Simulation summary

compound & symmetry & case & method & remark & result \\
\hline
bare GaN(10-10) & - & ordered monolayer of the carboxylic acid C19H38O2 (R-COOH → RCOO* + H*, R = octadecyl, H* on a surface anion), 3.04 molecules per nm², 1 per cell & BEEF-vdW on rev-vdW-DF2 geometries & not checked against measurements & average reaction energy per adsorbate (uncoated surface and gas as reference, negative = favourable) -4.35 eV \\
Al/Rh-terminated RhAl(110) with one Al atom 2.2 Å below the surface replaced by H & - & H in a side position in the vacancy, including vacancy formation & rev-vdW-DF2 & this method missed its lab check on pure metals & H-for-Al substitution energy vs. ½ H2(g) and bulk Al 2.85 eV; energy of segregation from the corresponding site 4.3 Å deep to this site (negative if favorable) 0.01 eV \\
α-quartz silicon dioxide & - & nitrogen-lithium pair (N_O–Li_i), charge +1, spin 1/2, about C1 symmetry, nucleus: O with 2 Si at 1.59 to 1.62 Å, 2.71 Å from the atom with the most spin & DD-PBE0 on HSE06 geometries & - & ¹⁷O Fermi contact term -5.13 MHz; ¹⁷O dipolar hyperfine coupling T (A∥ = a_iso + 2T) -3.08 MHz; ¹⁷O quadrupolar coupling constant CQ -5.29 MHz; net unpaired spin inside the atomic Voronoi polyhedron 0.015 electrons \\
h-BN & P63/mmc & N on B's site next to N on B's site, at the measured lattice, charge 0, atom: B with 3 N at 1.44 to 1.49 Å, 2.5 Å from the defect & HSE06 ΔSCF on r2SCAN geometries & such values missed their lab check, which had only other elements & B 1s core-level binding energy shift from the defect-free crystal 0.36 eV \\